DFT results

r2SCAN predicts that an In atom (bonded to 6 O; 3.08 Å from the defect) at interstitial H (charge +1; as a hydroxyl; nearest metals Ga at 2.4 Å, Zn at 2.5 Å, Zn at 2.7 Å, Zn at 2.8 Å and Ga at 2.9 Å) in amorphous InGaZnO4 (remark: not checked against measurements; a learned potential made the glass; includes a lasting rearrangement of the glass; without the cell's charged background, about 0.2 eV higher per unit of positive charge; with the core hole its sign may differ) has an In 1s BE shift (initial state only) vs. mean In BE of the defect-free film of 0.06 eV and an initial-state In 1s core-level shift (CLS) from the same atom's binding energy in the pristine structure of -0.13 eV.